Computed values

Task: estimate the r2SCAN+rVV10 result for SrAu₂SiSe₄(021) [C222₁] (remark: may be polar).
Answer: surface energy 0.55 J/m²

Task: estimate the r2SCAN+U with independent particles and r2SCAN+U's gap result for CoTi2O5 [Cmcm].
Answer: spread in the absorption edge across light polarizations 0.06 eV, high-frequency dielectric constant ε∞ in the independent-particle approximation 5.33, absorption coefficient at 589 nm 0.00 per μm and maximum theoretical power conversion efficiency (PCE) of a solar absorber layer 50 nm thick 2.4 %